{"compound": "Li8Sb2S", "space_group": "Immm, #71", "method": "DFT (r2SCAN)", "effective electron mass in the c direction [m₀]": 0.28, "electron effective mass along [100] [m₀]": 0.50, "electron m* (∥ b) [m₀]": 0.79}
{"compound": "CuCoZrS4", "space_group": "Imma, #74", "method": "DFT (r2SCAN)", "electron effective mass along [100] [m₀]": 0.79, "electron m* (∥ b) [m₀]": 0.79, "effective electron mass in the c direction [m₀]": 0.83}
{"compound": "Tl2GeCl2F4", "space_group": "C2/m, #12", "method": "r2SCAN+rVV10", "me* along [10−1] [m₀]": 0.47, "electron m* (∥ b) [m₀]": 1.1, "me* at 25° from the ab-plane normal [m₀]": 1.8}
{"compound": "CsKPtP2", "space_group": "Cmcm, #63", "method": "r2SCAN+rVV10", "electron effective mass along [100] [m₀]": 0.51, "electron m* (∥ b) [m₀]": 1.5, "effective electron mass in the c direction [m₀]": 2.2}